Computed values

Calculations on the etch step (*O)Si(OH)3 + H2O(g) → *OH + Si(OH)4(g) (H2O breaking the last Si-O back bond; once the site has reacted with 2 H2O) on α-cristobalite SiO2(101) with 4.9 single silanols per nm² (1.63 nm² cell) with r2SCAN+rVV10 (remark: charges from the smooth valence density) yield a transition-state Bader charge q of the reacting silicon atom of 3.20 e and a transition-state Bader charge q of the reacting hydrogen atom of 0.71 e.